Compound & Symmetry & System & Method & Theoretical band gap [eV] & experiment \\
\hline
Ca3PbF8 & Pm-3m & (001) in-plane biaxial strain of -0.8% & B3PW91 & 6.83 & - \\
K2Li3I5 & C2/m & under +3.6% shear between [001] and [010] & r2SCAN+D3(BJ) & 4.72 & - \\
BeCd2Te3 & Cc & - & HISS+SOC & 2.29 & - \\
VReP2 & P-3m1 & - & HSEsol & 0.00 & - \\
Ni2AgIn & P4/mmm & - & HSE12s & 0.00 & - \\
In2Al3As2Sb3 & R3m & - & DFT-HSE06 & 0.26 & - \\
hafnium titanate (HfTiO4) & P2/c & - & DD-r2SCANH & 5.17 & HfTiO4 (orthorhombic, Pbcn): optical gap 3.42 eV (film, annealed, indirect allowed transition, XPS Hf:Ti 0.38:0.62, optical absorption) \\
silicon diselenide (SiSe2) & Ibam & at a pressure of 6 GPa & r2SCAN+D4 & 1.47 & SiSe2 (phase not stated) at ambient pressure: band gap 2.4 eV \\